Simulation summary

[DFT-r2SCAN] Li₄NpO₅ (I4/m, No. 87): arithmetic mean of the Voigt and Reuss shear moduli = 59.28 GPa, E_VRH = 146.0 GPa, C11 = 152.2 GPa, C12 = 46.96 GPa, C13 = 56.95 GPa, C33 = 198.6 GPa
[PET-MAD-S 1.6 (machine-learned potential)] Ga6PAs5 (R3): arithmetic mean of the Voigt and Reuss shear moduli = 41.73 GPa, E_VRH = 103.3 GPa, C11 = 126.6 GPa, C12 = 42.16 GPa, C13 = 26.72 GPa, C33 = 147.4 GPa
[WC] LiNbIrAl (F-43m, No. 216): arithmetic mean of the Voigt and Reuss shear moduli = 96.94 GPa, E_VRH = 246.1 GPa, C11 = 258.9 GPa, C12 = 137.4 GPa, C44 = 132.7 GPa, Hill-averaged Poisson ratio = 0.269
[DFT-PBEsol] Cu3I2ClBr6 (C2/m): arithmetic mean of the Voigt and Reuss shear moduli = 9.38 GPa, E_VRH = 25.24 GPa, Hill-averaged Poisson ratio = 0.346, vL (polycrystal) = 2.796 km/s, vt (polycrystal) = 1.358 km/s, elastic-constant Debye temperature TD = 153.2 K
[PET-OMat-S (machine-learned potential)] ZrNiGe₄ (P4/mmm, No. 123): arithmetic mean of the Voigt and Reuss shear moduli = 48.66 GPa, E_VRH = 125.2 GPa, Hill-averaged Poisson ratio = 0.286, vL (polycrystal) = 4.912 km/s, vt (polycrystal) = 2.689 km/s, elastic-constant Debye temperature TD = 339.9 K
[rVV10] Ti2SSeTe2 (R3m): arithmetic mean of the Voigt and Reuss shear moduli = 19.38 GPa, E_VRH = 49.52 GPa, C11 = 99.77 GPa, C12 = 35.16 GPa, C13 = 12.93 GPa
[SevenNet-0 (machine-learned potential)] Ir₃CuZn₄ (Cmcm, No. 63): arithmetic mean of the Voigt and Reuss shear moduli = 35.01 GPa, E_VRH = 98.79 GPa, highest phonon frequency at q = 0 for the cell used in the calculation = 239.8 1/cm, configurational energy (I4/mmm ordering taken as zero) = -9.443 meV atom⁻¹, Hill-averaged Poisson ratio = 0.411, vL (polycrystal) = 4.148 km/s
[PET-OMAD-S (machine-learned potential)] MoGa2 (P6222): arithmetic mean of the Voigt and Reuss shear moduli = 54.25 GPa, E_VRH = 139.6 GPa, C11 = 224.3 GPa, C12 = 87.29 GPa, C13 = 43.47 GPa, C33 = 192.8 GPa
[EAM (force field)] Zr2Ta5 (I4/mmm): arithmetic mean of the Voigt and Reuss shear moduli = 55.84 GPa, E_VRH = 150.4 GPa, C11 = 232.2 GPa, C12 = 141.3 GPa, C13 = 140.0 GPa, C33 = 178.2 GPa
[SevenNet-0 (machine-learned potential)] CoCu (C2): arithmetic mean of the Voigt and Reuss shear moduli = 47.02 GPa, E_VRH = 128.7 GPa, Hill-averaged Poisson ratio = 0.369, vL (polycrystal) = 5.043 km/s, vt (polycrystal) = 2.299 km/s, elastic-constant Debye temperature TD = 342.5 K
[SevenNet-0+D3(BJ) (machine-learned potential)] CAsF₅N₂OSe₂ (P2₁/c, No. 14): arithmetic mean of the Voigt and Reuss shear moduli = 8.34 GPa, E_VRH = 21.17 GPa, Hill-averaged Poisson ratio = 0.269
[MACE-MPA-0 (machine-learned potential)] MgAg₂MnO₄ (P2/m, No. 10): arithmetic mean of the Voigt and Reuss shear moduli = 48.08 GPa, E_VRH = 127.0 GPa, Hill-averaged Poisson ratio = 0.320, vL (polycrystal) = 5.508 km/s, vt (polycrystal) = 2.832 km/s, elastic-constant Debye temperature TD = 407.6 K
[PET-OMat-S (machine-learned potential)] CsInTe (Cmcm, No. 63): arithmetic mean of the Voigt and Reuss shear moduli = 8.16 GPa, E_VRH = 20.60 GPa, Hill-averaged Poisson ratio = 0.262, vL (polycrystal) = 2.327 km/s, vt (polycrystal) = 1.322 km/s, elastic-constant Debye temperature TD = 123.5 K
[PET-OMat-S+D3(BJ) (machine-learned potential)] MgCd₂Zn₄Te₇ (R3m, No. 160): arithmetic mean of the Voigt and Reuss shear moduli = 16.28 GPa, E_VRH = 43.32 GPa, C11 = 67.31 GPa, C12 = 31.27 GPa, C13 = 27.09 GPa, C33 = 79.41 GPa
[MACE-MPA-0 (machine-learned potential)] CdBe₃Se₂Te₂ (R3m, No. 160): arithmetic mean of the Voigt and Reuss shear moduli = 28.71 GPa, E_VRH = 74.45 GPa, C11 = 103.8 GPa, C12 = 40.52 GPa, C13 = 34.48 GPa, C33 = 123.0 GPa
[MACE-MPA-0 (machine-learned potential)] Zr5Cu3 (P4/mmm): arithmetic mean of the Voigt and Reuss shear moduli = 38.43 GPa, E_VRH = 102.7 GPa, C11 = 151.1 GPa, C12 = 72.20 GPa, C13 = 92.37 GPa, C33 = 126.4 GPa